DFT results

one nickel atom replacing silicon in the outermost plane of the silicon-terminated (111) face of TiSi2 in the C54 structure, a < b < c setting by BEEF-vdW on rescaled rev-vdW-DF2 geometries (remark: the same calculation in rev-vdW-DF2 missed its lab check on pure metals; the clean surface is partly reconstructed) → substitution energy relative to bulk Si and ferromagnetic bulk Ni 0.76 eV, impurity segregation energy, E(this site) − E(same site type 4.4 Å deep) 0.08 eV